Computed values

When orthorhombic BeSiN₂ (space group Pmc2₁) is calculated with DFT (r2SCAN), the bulk modulus B is 243 GPa.

We ran DFT (r2SCAN) on trigonal Hf₁₂Ga₄Sn₅B₁₂ (space group P31m) and found that its bulk modulus B is 150 GPa.

We ran DFT (r2SCAN) on Ru2MnSn (space group I4/mmm) and found that its bulk modulus B is 201 GPa.

We ran DFT (r2SCAN) on tetragonal LiLuF₄ (space group I4₁/a) and found that its bulk modulus B is 93 GPa. As measured, LiLuF4 (I41/a) has a bulk modulus of 85 GPa (tetragonal I4_1/a, Birch-Murnaghan fit to experimental P-V data).

When Zr2SbSe6 (space group P-31m) is calculated with r2SCAN+rVV10, the bulk modulus B is 31 GPa.

When cubic YMgCu₄ (space group F4̄3m) is calculated with DFT (r2SCAN), the bulk modulus B is 103 GPa.

When Ca5Al6V4O24 (space group I4122) is calculated with DFT (r2SCAN), the bulk modulus B is 131 GPa.

We ran r2SCAN+D4 on monoclinic LiHTeO₄ (space group Pc) and found that its bulk modulus B is 49 GPa.